Simulation summary

We ran r2SCAN+SOC on the (0001) surface of MgPd₄Sn₂ (R3̄m) (21.7 Å film) and found that its work function Φ is 4.34 eV.

We ran r²SCAN on the (100) surface of PtCu₃ (I4/mmm) (3.7 Å film) and found that its work function Φ is 4.90 eV.